Formula; System; Theory; Remark; Result
polar o-phase ZrO2 (Pca2_1) doped with Mg on 3.12% of cation sites, with 1.56% of the O sites vacant for charge compensation and a further 1.56% vacant uncompensated; fully relaxed Zr31MgO62 supercell, one special quasi-random structure; LDA; not checked against measurements; "direction-averaged clamped-strain static permittivity 25.1; average high-frequency dielectric constant ε_∞ 5.64; κ along the long axis a (static, fixed strain) 21.1; constant-strain static dielectric constant, b-axis component 26.4; ε_cc(0) at fixed strain, c being the polar axis 27.9"
KTaO3 in its perovskite form; (110) film at -2% biaxial strain, space group Cmmm, pseudocubic axes a ≤ b, single domain at 0 K and fixed strain; r²SCAN+rVV10 with PBEsol's Born charges and ε∞; "this method missed its lab check; a very soft mode makes the permittivity uncertain normal to the film; functionals disagree on whether it's polar; the soft mode is very sensitive to the pseudopotentials"; "orientationally averaged static dielectric constant 298; through-thickness static relative permittivity 620; zero-frequency relative permittivity along a 423; static κ along the b axis 423; static dielectric constant along c 47.8"
monoclinic (P21/c) ZrO2 with C on 1.56% of the anion sites and compensating vacancies on 1.56% of the O sites; stress-free, Zr32CO62 cell; r2SCAN; -; "direction-averaged clamped-strain static permittivity 20.1; smallest principal value of ε_r^S (static) 17.1; ε_2^S (static, ε_1^S ≤ ε_2^S ≤ ε_3^S, principal values) 21.1; maximum principal value of the clamped static dielectric tensor (constant strain) 22.1"
cation–anion codoped Pca2₁ ZrO2 (Y on 6.25% of cation sites, Cl on 3.12% of anion sites); fully relaxed Zr30Y2O62Cl2 supercell, one special quasi-random structure; r2SCAN; -; "direction-averaged clamped-strain static permittivity 27.0; κ along the long axis a (static, fixed strain) 22.9; constant-strain static dielectric constant, b-axis component 28.5; ε_cc(0) at fixed strain, c being the polar axis 29.4"
perovskite BaTiO3 with 1 Bi for Ba and 1 Na for Ba in 8 formula units; lowest arrangement found, stress-free, space group P4mm, pseudocubic axes a ≤ b ≤ c, single domain at 0 K and fixed strain; LDA; "the same calculation in r2SCAN+rVV10 missed its lab check; a very soft mode makes the permittivity uncertain along one axis; functionals give different space groups; the cell is polar, so this may be a frozen ferroelectric's response"; "orientationally averaged static dielectric constant 322; zero-frequency relative permittivity along a 469; static κ along the b axis 469; static dielectric constant along c 26.2"
barium and tungsten co-doped HfO2, monoclinic P21/c polymorph, 3.12% and 3.12% of cation sites respectively; fully relaxed Hf30BaWO64 supercell, one special quasi-random structure; PBEsol; -; "direction-averaged clamped-strain static permittivity 19.7; smallest principal value of ε_r^S (static) 16.0; ε_2^S (static, ε_1^S ≤ ε_2^S ≤ ε_3^S, principal values) 20.5; maximum principal value of the clamped static dielectric tensor (constant strain) 22.5"
Mg/Nb co-substituted Pca2₁ HfO2 (Mg on 3.12% of cation sites, Nb on 6.25% of cation sites); fully relaxed Hf29Nb2MgO64 supercell, one special quasi-random structure; r²SCAN+rVV10; -; "direction-averaged clamped-strain static permittivity 21.9; κ along the long axis a (static, fixed strain) 19.5; constant-strain static dielectric constant, b-axis component 24.0; ε_cc(0) at fixed strain, c being the polar axis 22.3"
magnesium-doped Hf0.25Zr0.75O2, monoclinic P21/c polymorph, 6.25% cation-site substitution, 3.12% of O sites vacant as compensation; fully relaxed Zr23Hf7Mg2O62 supercell, one special quasi-random structure; LDA; -; "direction-averaged clamped-strain static permittivity 18.1; smallest principal value of ε_r^S (static) 15.6; ε_2^S (static, ε_1^S ≤ ε_2^S ≤ ε_3^S, principal values) 18.8; maximum principal value of the clamped static dielectric tensor (constant strain) 19.8"
(La, Li) co-doped rutile TiO2 (1 Ti-site La and 1 interstitial Li in 16 f.u.); most stable configuration found, fully relaxed cell, P1 symmetry, parent rutile axes a ≤ b, monodomain response at 0 K and fixed strain; LDA; "the same calculation in r2SCAN+rVV10 missed its lab check; the rutile cell is partly reconstructed; the rutile cell can't hold a distortion that may lower it; undoped rutile TiO2 comes out much too soft"; "orientationally averaged static dielectric constant 129; zero-frequency relative permittivity along a 96.9; static κ along the b axis 93.7; static dielectric constant along c 196"
Sc/V co-substituted Pca2₁ HfO2 (Sc on 3.12% of cation sites, V on 3.12% of cation sites); fully relaxed Hf30ScVO64 supercell, one special quasi-random structure; LDA; -; "direction-averaged clamped-strain static permittivity 25.1; κ along the long axis a (static, fixed strain) 23.1; constant-strain static dielectric constant, b-axis component 26.9; ε_cc(0) at fixed strain, c being the polar axis 25.5"
polar Pca2₁ phase of ZrO2 with 6.25 cat.% Na and compensating vacancies on 4.69% of O sites; fully relaxed Zr30Na2O61 supercell, one special quasi-random structure; r2SCAN; -; "direction-averaged clamped-strain static permittivity 25.7; κ along the long axis a (static, fixed strain) 22.4; constant-strain static dielectric constant, b-axis component 25.9; ε_cc(0) at fixed strain, c being the polar axis 28.7"
rock-salt MgO:(Al,N) with 2 Al_Mg and 2 N_O in 16 formula units; lowest arrangement found, stress-free, space group Fmmm, pseudocubic axes a ≤ b ≤ c, single domain at 0 K and fixed strain; r²SCAN+rVV10 with PBEsol's Born charges and ε∞; "this method missed its lab check; r2SCAN+rVV10 misses the rise in permittivity seen in real (Be,Mg)O films"; "orientationally averaged static dielectric constant 12.0; zero-frequency relative permittivity along a 11.9; static κ along the b axis 11.9; static dielectric constant along c 12.2"
TiO2 in the rutile structure with In on 1 of the Ti sites and Cl on 1 of the O sites in 16 formula units; most stable configuration found, fully relaxed cell, monoclinic Cm, parent rutile axes with a ≤ b, monodomain, constant strain, T = 0 K; r²SCAN+rVV10 with PBEsol's Born charges and ε∞; "this method missed its lab check; the rutile cell can't hold a distortion that may lower it; a very soft mode makes the permittivity uncertain along one axis; the cell is polar, so this may be a frozen ferroelectric's response; undoped rutile TiO2 comes out much too soft"; "orientationally averaged static dielectric constant 187; zero-frequency relative permittivity along a 88.5; static κ along the b axis 83.7; static dielectric constant along c 389"
periodic (100) heterostructure of rutile-structured TiO2 and HfO2; alternating 7 and 1 cation planes, relaxed to zero stress, space group P2/m, ideal rutile axes, single-domain response at constant strain and 0 K; r²SCAN+rVV10 with PBEsol's Born charges and ε∞; "this method missed its lab check; the rutile cell can't hold a distortion that may lower it; functionals disagree on whether it's polar; undoped rutile TiO2 comes out much too soft"; "orientationally averaged static dielectric constant 1920; static ε_r normal to the layers 140; zero-frequency relative permittivity along a 140; static κ along the b axis 205; static dielectric constant along c 5420"
C-doped monoclinic HfO2 (P21/c) with C on 1.56% of anion sites and charge-compensating vacancies on 1.56% of O sites; no external stress, supercell composition Hf32CO62; r²SCAN+rVV10; -; "direction-averaged clamped-strain static permittivity 17.3; smallest principal value of ε_r^S (static) 14.7; ε_2^S (static, ε_1^S ≤ ε_2^S ≤ ε_3^S, principal values) 18.0; maximum principal value of the clamped static dielectric tensor (constant strain) 19.1"
Mg-doped monoclinic HfO2 (P21/c) with 3.12% of cation sites doped, charge-compensating O vacancies on 1.56% of O sites and uncompensated O vacancies on a further 3.12%; fully relaxed Hf31MgO61 supercell, one special quasi-random structure; r2SCAN; not checked against measurements; "direction-averaged clamped-strain static permittivity 17.6; average high-frequency dielectric constant ε_∞ 4.85; smallest principal value of ε_r^S (static) 14.7; ε_2^S (static, ε_1^S ≤ ε_2^S ≤ ε_3^S, principal values) 18.3; maximum principal value of the clamped static dielectric tensor (constant strain) 19.9"
tetragonal (P42/nmc) Hf0.5Zr0.5O2 with Ta on 12.5% of the cation sites and N on 6.25% of the anion sites; stress-free, one quasi-random Hf14Zr14Ta4O60N4 cell; PBEsol; "the same calculation in r2SCAN+rVV10 missed its lab check; the tetragonal cell is distorted, and is tetragonal only on average"; "direction-averaged clamped-strain static permittivity 51.2; smallest principal value of ε_r^S (static) 21.9; ε_2^S (static, ε_1^S ≤ ε_2^S ≤ ε_3^S, principal values) 54.1; maximum principal value of the clamped static dielectric tensor (constant strain) 77.7"
monoclinic (P21/c) Hf0.5Zr0.5O2 with Ga on 3.12% of the cation sites and F on 1.56% of the anion sites; stress-free, one quasi-random Zr16Hf15GaO63F cell; PBEsol; -; "direction-averaged clamped-strain static permittivity 19.2; smallest principal value of ε_r^S (static) 15.8; ε_2^S (static, ε_1^S ≤ ε_2^S ≤ ε_3^S, principal values) 20.1; maximum principal value of the clamped static dielectric tensor (constant strain) 21.7"
perovskite BaTiO3 with 2 La for Ba and 2 Ga for Ti in 8 formula units; one quasi-random cell, stress-free, space group Cm, pseudocubic axes a ≤ b ≤ c, single domain at 0 K and fixed strain; r²SCAN+rVV10 with PBEsol's Born charges and ε∞; "this method missed its lab check; the cell is polar, so this may be a frozen ferroelectric's response"; "orientationally averaged static dielectric constant 117; zero-frequency relative permittivity along a 225; static κ along the b axis 63.8; static dielectric constant along c 63.8"
monoclinic (P21/c) HfO2 with Tb on 18.8% of the cation sites and compensating vacancies on 4.69% of the O sites; stress-free, one quasi-random Hf26Tb6O61 cell; r2SCAN; -; "direction-averaged clamped-strain static permittivity 17.3; smallest principal value of ε_r^S (static) 15.3; ε_2^S (static, ε_1^S ≤ ε_2^S ≤ ε_3^S, principal values) 17.8; maximum principal value of the clamped static dielectric tensor (constant strain) 18.8"
(Na, Ta) co-substituted perovskite BaTiO3 (2 Na on Ba sites and 2 Ta on Ti sites per 8 formula units); one special quasirandom structure, relaxed to σ = 0, space group Cm, pseudocubic a ≤ b ≤ c, single-domain, T = 0 K, constant strain; LDA; "the same calculation in r2SCAN+rVV10 missed its lab check; the cell is polar, so this may be a frozen ferroelectric's response"; "orientationally averaged static dielectric constant 85.4; zero-frequency relative permittivity along a 106; static κ along the b axis 106; static dielectric constant along c 45.0"
KNbO3 in its perovskite form; single-domain (111) film, -2% epitaxial strain, R3m phase, pseudocubic setting a ≤ b ≤ c, T = 0 K, fixed strain; PBEsol; "the same calculation in r2SCAN+rVV10 missed its lab check; the cell is polar, so this may be a frozen ferroelectric's response"; "orientationally averaged static dielectric constant 56.1; through-thickness static relative permittivity 42.8; zero-frequency relative permittivity along a 56.1; static κ along the b axis 56.1; static dielectric constant along c 56.1"
cation–anion codoped Pca2₁ Hf0.5Zr0.5O2 (La on 6.25% of cation sites, H on 3.12% of anion sites); fully relaxed Hf15Zr15La2O62H2 supercell, one special quasi-random structure; HSE06; -; "direction-averaged clamped-strain static permittivity 23.0; κ along the long axis a (static, fixed strain) 20.0; constant-strain static dielectric constant, b-axis component 24.4; ε_cc(0) at fixed strain, c being the polar axis 24.7"
ferroelectric orthorhombic Hf0.5Zr0.5O2 (space group Pca21) with 3.12% of the anion sites occupied by N and 3.12% by F; fully relaxed Hf16Zr16O60N2F2 supercell, one special quasi-random structure; r2SCAN; -; "direction-averaged clamped-strain static permittivity 23.2; κ along the long axis a (static, fixed strain) 20.4; constant-strain static dielectric constant, b-axis component 24.5; ε_cc(0) at fixed strain, c being the polar axis 24.8"
8-formula-unit perovskite BaTiO3 cell containing 1 Mg and 1 W in place of Ti atoms; most stable arrangement identified, unstressed, Cm (No. 8), pseudo-cubic frame a ≤ b ≤ c, mechanically clamped monodomain at 0 K; PBEsol; "the same calculation in r2SCAN+rVV10 missed its lab check; the cell is polar, so this may be a frozen ferroelectric's response"; "orientationally averaged static dielectric constant 79.6; zero-frequency relative permittivity along a 100; static κ along the b axis 100; static dielectric constant along c 38.7"
Ca-site-substituted CaTiO3 in the perovskite structure (1 Pb per 8 f.u.); unstressed, Pm symmetry, axes ordered a ≤ b ≤ c (pseudocubic), single domain, 0 K, fixed strain; LDA; "the same calculation in r2SCAN+rVV10 missed its lab check; the perovskite cell's tilts and polarity may come from its cation order; the cell is polar, so this may be a frozen ferroelectric's response; r2SCAN+rVV10 overestimates undoped CaTiO3's permittivity"; "orientationally averaged static dielectric constant 225; zero-frequency relative permittivity along a 213; static κ along the b axis 302; static dielectric constant along c 159"
8-formula-unit perovskite BaZrO3 cell containing 1 Mg and 2 Nb in place of Zr atoms; lowest-energy ordering found, zero-stress cell, space group P4/m, pseudocubic lattice parameters a ≤ b ≤ c, single domain at 0 K under fixed strain; r²SCAN+rVV10 with PBEsol's Born charges and ε∞; "this method missed its lab check; its symmetry isn't settled"; "orientationally averaged static dielectric constant 62.3; zero-frequency relative permittivity along a 63.6; static κ along the b axis 61.6; static dielectric constant along c 61.6"
(B, H) co-doped rutile TiO2 (1 Ti-site B and 1 interstitial H in 16 f.u.); most stable configuration found, fully relaxed cell, P1 symmetry, parent rutile axes a ≤ b, monodomain response at 0 K and fixed strain; LDA; "the same calculation in r2SCAN+rVV10 missed its lab check; the rutile cell can't hold a distortion that may lower it; the cell is polar, so this may be a frozen ferroelectric's response; undoped rutile TiO2 comes out much too soft"; "orientationally averaged static dielectric constant 119; zero-frequency relative permittivity along a 96.7; static κ along the b axis 110; static dielectric constant along c 151"
tetragonal (P42/nmc) Hf0.75Zr0.25O2 doped with 3.12 at.% Ti (cation basis); fully relaxed Hf23Zr8TiO64 supercell, one special quasi-random structure; LDA; "the same calculation in r2SCAN+rVV10 missed its lab check; functionals disagree widely"; "direction-averaged clamped-strain static permittivity 50.6; smallest principal value of ε_r^S (static) 19.4; ε_2^S (static, ε_1^S ≤ ε_2^S ≤ ε_3^S, principal values) 66.0; maximum principal value of the clamped static dielectric tensor (constant strain) 66.4"
(Nd, Al) co-substituted perovskite SrTiO3 (6 Nd on Sr sites and 6 Al on Ti sites per 8 formula units); one quasi-random cell, stress-free, space group Amm2, pseudocubic axes a ≤ b ≤ c, single domain at 0 K and fixed strain; PBEsol; "the same calculation in r2SCAN+rVV10 missed its lab check; omits the quantum motion that keeps real SrTiO3 non-polar"; "orientationally averaged static dielectric constant 31.8; zero-frequency relative permittivity along a 33.1; static κ along the b axis 31.2; static dielectric constant along c 31.2"
perovskite BaZrO3 with 1 Mg for Zr and 1 W for Zr in 8 formula units; lowest arrangement found, stress-free, space group C2/m, pseudocubic axes a ≤ b ≤ c, single domain at 0 K and fixed strain; LDA; the same calculation in r2SCAN+rVV10 missed its lab check; "orientationally averaged static dielectric constant 64.6; zero-frequency relative permittivity along a 74.3; static κ along the b axis 74.3; static dielectric constant along c 45.2"
Ba/W co-doped tetragonal Hf0.5Zr0.5O2 (P42/nmc) with 6.25% Ba and 6.25% W on the cation sites; fully relaxed Hf14Zr14Ba2W2O64 supercell, one special quasi-random structure; r2SCAN; "the same calculation in r2SCAN+rVV10 missed its lab check; the tetragonal cell is distorted, and is tetragonal only on average"; "direction-averaged clamped-strain static permittivity 34.8; smallest principal value of ε_r^S (static) 23.8; ε_2^S (static, ε_1^S ≤ ε_2^S ≤ ε_3^S, principal values) 38.2; maximum principal value of the clamped static dielectric tensor (constant strain) 42.5"